DFT results

Crystal	Space group	Functional	Result
Ga8O5(BO4)(BO3)3	Cm	r2SCAN meta-GGA	4s orbital population per Ga atom (occupied states) 0.5; occupied Ga 4s band centre relative to the VBM -6.76 eV; 4p orbital population per Ga atom (occupied states) 0.7; occupied Ga 4p band centre relative to the VBM -4.58 eV; 2p orbital population per B atom (occupied states) 1.0; occupied B 2p band centre relative to the VBM -5.13 eV
orthorhombic RuMn₂Sc₃Ge₃	Amm2, no. 38	r2SCAN meta-GGA	3d orbital population per Sc atom (occupied states) 1.9; normalized first moment of the occupied Sc 3d projected density of states about E_F -2.11 eV; 3d orbital population per Mn atom (occupied states) 5.6; normalized first moment of the occupied Mn 3d projected density of states about E_F -3.21 eV; 4d orbital population per Ru atom (occupied states) 7.5; normalized first moment of the occupied Ru 4d projected density of states about E_F -2.26 eV